DFT results

crystal, space group, system, theory, remark, result
baddeleyite-type HfO₂, -, "(Y(Hf) + Liᵢ) complex, charge +1, spin 1/2, about C1 symmetry, nucleus: O with 2 Hf at 2.01 to 2.09 Å and 1 Y at 2.16 Å, 2.9 Å from the atom with the most spin", r2SCAN on HSE06 geometries, "a lower, rearranged state exists", ¹⁷O quadrupole coupling constant 1.57 MHz; ∫(ρ↑ − ρ↓) dV over the atom's Voronoi cell 0.041 electrons
monoclinic ZrO₂, P2₁/c, "Tc(Zr) defect, total magnetic moment 2 μB for q = +1 and 3 μB for q = 0", DFT (r2SCAN), "the host also self-traps holes; from an extrapolated curve; such barriers missed their lab check, and real ones can be far lower", "Eb,p (classical, CC diagram, q = 0 before capture) 0.03 eV"
wurtzite GaN, P6₃mc, "(As(N) + Fe(Ga)) complex, charge 0, spin 5/2, about C3v symmetry, nucleus: Ga with 4 N at 1.94 to 1.97 Å, 4.71 Å from the atom with the most spin", hybrid DFT (HSE06), -, ⁶⁹Ga quadrupole coupling constant 5.96 MHz; asymmetry parameter η 0.00; ∫(ρ↑ − ρ↓) dV over the atom's Voronoi cell 0.004 electrons; s contribution to the site's PAW-sphere spin magnetisation 0.001 electrons; spin-up minus spin-down p occupation in the atom's PAW sphere 0.003 electrons
CH₃OH(ads) → CH₂OH(ads) + H(ads) on acetylacetonate-covered Rh(111) (1.9 ligands/nm²), -, "1.57 nm² cell, acac: acetylacetonate", RPBE//rev-vdW-DF2, "the barrier may be too high, as the path starts above the reactants' lowest state; the clean surface's cell may differ in width", "change in apparent activation energy relative to the clean surface, both measured from the gas phase -0.12 eV"